According to DFT (r2SCAN), ordered Si₀.₅Sn₀.₅ (Cm) has a frequency of the lowest Γ-point optical mode (negative values denote imaginary frequencies) of 51.52 1/cm.

According to rVV10, laitakarite (Bi₄Se₃) (-1.5% uniaxial strain along [1-100]) has a frequency of the lowest Γ-point optical mode (negative values denote imaginary frequencies) of 25.10 1/cm.